W₂HfSi₂C₅ (space group R3m) by DFT-HSE06 → theoretical energy band gap 0.00 eV
Ag₃SiF₇ (space group Cm) by DFT-PBEsol → theoretical energy band gap 1.06 eV
Sn₂AlMgBa (space group I4̄m2), +1.5% [001]/[100] shear strain by HISS → theoretical energy band gap 0.00 eV
PtPdRuTi (space group Pmmm) by AM05 → theoretical energy band gap 0.00 eV
ordered MgSe₀.₅Te₀.₅ (space group R3̄m) by DFT-HSE06 → theoretical energy band gap 1.15 eV
Ge4I3Br5 (space group Cm) by DFT-HSE06 → theoretical energy band gap 2.73 eV
SnGe2SiSe8 (space group P-4) by DFT-HSE06 → theoretical energy band gap 2.38 eV
ordered Ba₀.₅Sr₀.₅ (space group Fd3̄m) by DFT-r2SCAN → theoretical energy band gap 0.00 eV
AlAg₂LiF₆ (space group Fm3̄m) by DFT-PBEsol → theoretical energy band gap 1.98 eV
Si₂CGe (space group P3m1), (0001)-plane biaxial strain: +1.6% by DFT-HSE06 → theoretical energy band gap 0.00 eV
ordered Mg₀.₂₅Cd₀.₇₅Te (space group R3m) by r2SCAN0 → theoretical energy band gap 2.77 eV
Sn₃TeSe₅ (space group R3), (0001)-plane biaxial strain: +1.5% by DFT-HSE06 → theoretical energy band gap 0.83 eV
rock salt GeS by r2SCAN+rVV10 → theoretical energy band gap 0.00 eV [expt.: GeS (orthorhombic distorted rocksalt, Pnma): band gap 1.7 eV]
WNbTe₄ (space group P2/m) by DFT-HSE06 → theoretical energy band gap 0.00 eV
TiSiC₂ (space group P4̄m2), uniaxial [100] strain of +2.4%, laterally clamped by SCAN → theoretical energy band gap 0.88 eV
Sc₄Ca₃O₉ (space group R3̄) by DFT-HSE06 → theoretical energy band gap 5.32 eV